Simulation summary

Crystal	Space group	Case	Functional	Result
Pb1 S4 Tl2 Zn2	C2/m, no. 12	-	r2SCAN meta-GGA	hole effective mass mh* harmonically averaged over directions 0.685 m₀
ordered Ba0.5Sr0.5InP	P-3m1, no. 164	-	MACE-MPA-0 (machine-learned potential)	mean atomic volume 29.6 A^3/atom
Li2Ti7Nb6O30	P3	-1.5% uniaxial strain along [1-100]	DD-PBE0	theoretical direct band gap 4.106 eV
LaAgTiO4	P4/nmm	at 12 GPa	r2SCAN meta-GGA	theoretical energy gap 2.26 eV